Simulation summary

Task: estimate the ωB97M-V//ωB97X-D3(BJ) result for the gas-phase dissociation Mo(NtBu)2⁺ → Mo(NtBu) + NtBu⁺ (rearranged) (remark: not checked against measurements; a ground state's spin is unsure).
Answer: E_diss at 0 K 4.30 eV

Q: What does ωB97M-V//ωB97X-D3(BJ) give for the reaction Ir(O₂CH)₂⁺(g) → Ir(O₂CH)⁺(g) + O₂CH(g) (remark: not checked against measurements)?
A: The E_diss at 0 K is 4.37 eV.

Q: What does ωB97M-V//ωB97X-D3(BJ) give for the gas-phase dissociation SiCpH2⁺ → SiH2⁺ + Cp (remark: not checked against measurements)?
A: The E_diss at 0 K is 4.95 eV.

Task: estimate the ωB97M-V//ωB97X-D3(BJ) result for gas-phase fragmentation of the GaH(PH₃)⁻ anion to H⁻ and neutral Ga(PH₃) (remark: not checked against measurements).
Answer: E_diss at 0 K 2.15 eV

Task: estimate the ωB97M-V//ωB97X-D3(BJ) result for the gas-phase dissociation InH2(iPr)⁻ → InH(iPr) + H⁻ (remark: not checked against measurements).
Answer: E_diss at 0 K 2.73 eV

Q: What does ωB97M-V//ωB97X-D3(BJ) give for the gas-phase dissociation Hf(NEtMe)4⁺ → Hf(NEtMe)3 + NEtMe⁺ (rearranged) (remark: not checked against measurements)?
A: The E_diss at 0 K is 2.50 eV.

Task: estimate the ωB97M-V//ωB97X-D3(BJ) result for the gas-phase dissociation ZrCl2(OEt)⁺ → ZrCl2 + OEt⁺ (rearranged) (remark: not checked against measurements).
Answer: E_diss at 0 K 4.43 eV

Task: estimate the ωB97M-V//ωB97X-D3(BJ) result for the gas-phase dissociation SbH2Et⁺ → SbHEt + H⁺ (remark: not checked against measurements).
Answer: E_diss at 0 K 7.75 eV

Task: estimate the ωB97M-V//ωB97X-D3(BJ) result for the gas-phase dissociation ZnEt(OH)⁺ → ZnEt⁺ + OH (remark: not checked against measurements).
Answer: E_diss at 0 K 1.95 eV

Q: What does ωB97M-V//ωB97X-D3(BJ) give for the gas-phase dissociation SiCl(NH2)2⁻ → SiCl(NH2)⁻ + NH2 (remark: not checked against measurements)?
A: The E_diss at 0 K is 3.97 eV.

Q: What does ωB97M-V//ωB97X-D3(BJ) give for the gas-phase dissociation InMe(NEtMe)⁻ → In(NEtMe)⁻ + CH3 (remark: not checked against measurements)?
A: The E_diss at 0 K is 2.33 eV.

Q: What does ωB97M-V//ωB97X-D3(BJ) give for the gas-phase dissociation GaH3(OMe2)⁺ → GaH2(OMe2)⁺ + H (remark: not checked against measurements)?
A: The E_diss at 0 K is 0.02 eV.